Computed values

alpha-Al2O3 [R-3c], Zn on Al's site next to Zn on Al's site, charge -1, spin 1/2, about C1 symmetry, nucleus: O with 3 Al at 1.83 to 1.96 Å and 1 Zn at 2.14 Å, 2.48 Å from the atom with the most spin
functional: HSE06 hybrid DFT
remark: HSE06, which gave the structure, may spread the hole too far
smallest-magnitude principal value of the ¹⁷O hyperfine tensor: 1.68 MHz
principal component of A(¹⁷O) with the second-largest magnitude: 1.82 MHz
largest-magnitude principal value of the ¹⁷O hyperfine tensor: -64.5 MHz
core contribution to the ¹⁷O Fermi contact term: 18.4 MHz